1. intermediate complex on the reactant side of the transition state for the gas-phase insertion Al(CH₃)₂Cl + SiH₂ → Al(SiH₂CH₃)(CH₃)Cl, singlet state: PW6B95-D3(BJ)//ωB97X-D3(BJ) (remark: not checked against measurements) 298 K enthalpy referenced to the isolated reactants -130.7 kJ/mol
2. gas-phase ligand-exchange intermediate (reactants IrF₆ + BCl₃, products IrClF₅ + BCl₂F), quartet, whose only reacting bonds are the old Ir-F and the new B-F: PW6B95-D3(BJ)//ωB97X-D3(BJ) (remark: not checked against measurements; strong spin-orbit coupling is left out) 298 K enthalpy referenced to the isolated reactants 26.6 kJ/mol
3. the product complex of the gas-phase protolysis Ni(CH2CHCH2)Cp + HI → Ni(CH2CHCH2)I + CpH, singlet: r2SCAN-D4//ωB97X-D3(BJ) (remark: not checked against measurements) 298 K enthalpy referenced to the isolated reactants -59.5 kJ/mol
4. intermediate of the gas-phase ligand exchange Ru(Me-amd)2(CO)2 + Al(CH3)3 → Ru(Me-amd)(CH3)(CO)2 + Al(Me-amd)(CH3)2, singlet, with both the old and the new bonds; Me-amd: N,N'-dimethylacetamidinate: PW6B95-D3(BJ)//ωB97X-D3(BJ) (remark: not checked against measurements) 298 K enthalpy referenced to the isolated reactants -85.1 kJ/mol
5. reactant complex in the gas-phase reaction of Mo(CO)₅ with HOSiH₂OSiH₂OH to give MoH(OSiH₂OSiH₂OH)(CO)₅, singlet; second reactant: a molecular model of a pair of neighbouring silanols; surface modeled: silica: ωB97M-V//ωB97X-D3(BJ) (remark: not checked against measurements) 298 K enthalpy referenced to the isolated reactants -91.5 kJ/mol
6. reactant complex for gas-phase oxidative addition of HCl to Mo(CO)₅ to give MoHCl(CO)₅, singlet state: ωB97M-V//ωB97X-D3(BJ) (remark: not checked against measurements) 298 K enthalpy referenced to the isolated reactants -53.4 kJ/mol
7. reactant complex for Al(CH₃)₃ + Si(NH₂)₄ → Al(NHSi(NH₂)₃)(CH₃)₂ + CH₄ in the gas phase, singlet; second reactant: a molecular model of an amino group; surface modeled: silicon nitride: PW6B95-D3(BJ)//ωB97X-D3(BJ) (remark: not checked against measurements) 298 K enthalpy referenced to the isolated reactants -102.7 kJ/mol
8. the reactant complex of the gas-phase abstraction IrCl3 + SiH3 → IrCl2 + SiH3Cl, quartet: r2SCAN-D4//ωB97X-D3(BJ) (remark: not checked against measurements; strong spin-orbit coupling is left out) 298 K enthalpy referenced to the isolated reactants -211.2 kJ/mol
9. reactant complex of the gas-phase abstraction Pt(CH3)2(cod) + CH3 → Pt(CH2)(CH3)(cod) + CH4, doublet; cod: 1,5-cyclooctadiene: r2SCAN-D4//ωB97X-D3(BJ) (remark: not checked against measurements) 298 K enthalpy referenced to the isolated reactants -29.1 kJ/mol
10. gas-phase ZnCl₂ + AlH₃ ligand-exchange product complex before dissociation into ZnHCl and AlH₂Cl, singlet state: r2SCAN-D4//ωB97X-D3(BJ) (remark: not checked against measurements) 298 K enthalpy referenced to the isolated reactants -178.2 kJ/mol
11. reactant complex of the gas-phase oxidative addition Ru(dmbd)(CO)2 + NH3 → RuH(dmbd)(NH2)(CO)2, singlet; dmbd: 2,3-dimethylbutadiene: ωB97M-V//ωB97X-D3(BJ) (remark: not checked against measurements) 298 K enthalpy referenced to the isolated reactants -102.1 kJ/mol
12. reactant complex of the gas-phase protolysis Ru(EtCp)(dmpd) + HCl → Ru(EtCp)Cl + Hdmpd, singlet; Hdmpd: 2,4-dimethyl-1,3-pentadiene, dmpd: 2,4-dimethylpentadienyl: PW6B95-D3(BJ)//ωB97X-D3(BJ) (remark: not checked against measurements) 298 K enthalpy referenced to the isolated reactants -32.7 kJ/mol
13. the product complex of the gas-phase silylation Nb((CH3)3CN)(N(CH3)2)3 + Si2H6 → Nb((CH3)3CN)(N(CH3)2)2(SiH3) + SiH3N(CH3)2, singlet: PBE0-D3(BJ)//ωB97X-D3(BJ) (remark: not checked against measurements) 298 K enthalpy referenced to the isolated reactants -2.2 kJ/mol
14. the reactant complex of the gas-phase reaction MoO2Br2 + Si(OH)2(OSiH3)2 → MoO2(OSi(OH)(OSiH3)2)Br + HBr, singlet; second reactant: a molecular model of a geminal silanol; surface modeled: silica: ωB97M-V//ωB97X-D3(BJ) (remark: not checked against measurements) 298 K enthalpy referenced to the isolated reactants -45.0 kJ/mol
15. the reactant complex of the gas-phase reaction HfI4 + Si(NH2)4 → Hf(NHSi(NH2)3)I3 + HI, singlet; second reactant: a molecular model of an amino group; surface modeled: silicon nitride: ωB97M-V//ωB97X-D3(BJ) (remark: not checked against measurements) 298 K enthalpy referenced to the isolated reactants -168.8 kJ/mol
16. intermediate of the gas-phase oxidative addition RhCp(CO) + CH4 → RhH(CH3)Cp(CO), singlet state, old and new bonds both present: r2SCAN-D4//ωB97X-D3(BJ) (remark: not checked against measurements) 298 K enthalpy referenced to the isolated reactants -53.1 kJ/mol